Simulation summary

luzonite Ga0.75Al0.25As, point defect Pt(Al), ordered phase of the alloy by r2SCAN meta-GGA -> platinum Bader net charge at a total defect charge of +2 -0.30 e, platinum Bader net charge at a total defect charge of -2 -0.49 e